Computed values

r2SCAN gives tetragonal BaCN₂ a mass density of 4.51 g/cc, an energy above the lowest-energy combination of other phases of -438 meV atom⁻¹ and a cohesion energy of 5.75 eV atom⁻¹. In experiments on BaCN2 (orthorhombic, Pn21a or Pnma), the density is 3.11 g/cm³ (single crystal, X-ray density, X-ray diffraction).

r²SCAN+rVV10 predicts that Ba₂RuH₆ (space group #225) has a mass density of 4.98 g/cc, an energy above the lowest-energy combination of other phases of -185 meV atom⁻¹ and a cohesion energy of 3.47 eV atom⁻¹.